DFT results

cubic SnTe, (001) surface plane, t_film = 6.3 Å | PBE (remark: doubtful: it includes the strain energy of another functional's geometry) | surface formation energy: 0.1 J/m^2
CdTe, (110) surface plane, t_film = 9.4 Å | MACE-MPA-0 (machine-learned potential) | surface formation energy: 0.2 J/m^2